First-principles data

Task: estimate the DFT (PBEsol) result for orthorhombic CrN (Pmmn).
Answer: formation energy -0.6 eV atom⁻¹
Experiment gives CrN (fcc, Fm-3m) a formation enthalpy of -123.5 kJ/mol (298 K).

Task: estimate the r2SCAN meta-GGA result for Ag3Sn6As (Pmc21).
Answer: V/N 24 A^3/atom

Q: What does r2SCAN meta-GGA give for LaYMgO4 (Pnma, orthorhombic)?
A: The V/N is 16 A^3/atom.

Task: estimate the r2SCAN meta-GGA result for W5Si2 (R-3m).
Answer: net magnetization 0.0 Bohr magnetons per atom

Q: What does r2SCAN+rVV10 give for Ga5As4P (I-4m2, tetragonal)?
A: The net magnetization is 0.0 Bohr magnetons per atom.

Q: What does r2SCAN+rVV10 give for ZnAl2SnO5 (Cm, monoclinic)?
A: The density is 5.24 g/cm3, the energy relative to the most stable decomposition products is 70 meV per atom, the E_coh per atom is 5.54 eV atom⁻¹ and the electronic density of states at the Fermi level N(E_F) is 0.00 per eV per atom.

Q: What does r2SCAN meta-GGA give for Co2O(AsO4) (C2/c, monoclinic)?
A: The net magnetization is 0.0 Bohr magnetons per atom.

Task: estimate the r2SCAN meta-GGA result for W3Pb (P4/nmm, tetragonal).
Answer: net magnetization 0.0 Bohr magnetons per atom